DFT results

1. K<sub>2</sub>TeCl<sub>4</sub>I<sub>2</sub> (No. 87): r2SCAN static dielectric constant 8.2
2. Na<sub>2</sub>AlGaS<sub>4</sub> (No. 82): PBEsol static dielectric constant 8.3
3. germanium(IV) selenide (GeSe<sub>2</sub>) (No. 122), ε<sub>biax</sub> = -1.5% in the (110) plane: PBEsol static dielectric constant 11.9
4. NaBa<sub>2</sub>AgBr<sub>6</sub> (No. 146): r2SCAN+D3(BJ)-ATM static dielectric constant 7.1
5. B<sub>2</sub>CSe (No. 122): PBEsol (remark: doubtful) static dielectric constant 10.3
6. NiAs-type magnesium telluride, ε<sub>biax</sub> = +1.5% in the (11-20) plane: r2SCAN static dielectric constant 20.2; vs experiment: unstrained MgTe (β, wurtzite, P63mc): static permittivity 6.1
7. SrGaAlTeSe<sub>3</sub> (No. 39): r2SCAN static dielectric constant 10.3
8. KAuCl₂ (#194): PBEsol static dielectric constant 3.8
9. Zn4SeS3F4 (P1): r2SCAN static dielectric constant 5.4
10. ZnIr<sub>2</sub>Te<sub>4</sub> (No. 227): PBEsol (remark: doubtful) static dielectric constant 19.0
11. CsScCdF<sub>6</sub> (No. 149): PBEsol static dielectric constant 6.3
12. KScS<sub>2</sub> (No. 166): r2SCAN static dielectric constant 13.0
13. B<sub>3</sub>N<sub>2</sub>P (No. 119): PBEsol static dielectric constant 9.7
14. CsBe4P3 (P4/mmm), +1% uniaxial strain along [100]: PBEsol (remark: doubtful) static dielectric constant 15.8
15. Mg<sub>3</sub>Zn<sub>3</sub>Se<sub>5</sub>Te (No. 156): PBEsol (remark: doubtful) static dielectric constant 9.1
16. HfZr<sub>2</sub>SiO<sub>8</sub> (No. 121), at a pressure of 10 GPa: r2SCAN static dielectric constant 19.1